Simulation summary

r2SCAN gives CaC₆ [P6/mmm] an average volume per atom of 10.4 A^3/atom.
r2SCAN+U gives V3O3Cl2F [I4/m] (remark: the magnetic order is undecided) a magnetic moment of 0.22 Bohr magnetons per atom.